DFT results

Calculations on interstitial Zn (Zn_i) in beta-SiC (defect charge of +2) with r2SCAN + T-matrix (remark: not checked against measurements; the defect's scattering is probably a little low; a charged defect's resonance can depend on the cell's size) yield a lowest frequency of resonant phonon scattering, identified from phase shifts, sharp or broad of 5.3 THz.